DFT results

alpha-potassium alanate
functional: HSE06 hybrid DFT
calculated electronic band gap: 6.2 eV

TbNi4B (terbium nickel boride) in P6/mmm
functional: r2SCAN meta-GGA
imaginary dielectric function ε2 (interband only) at 3 eV: 11
imaginary dielectric function ε2 (interband only) at 5 eV: 6.6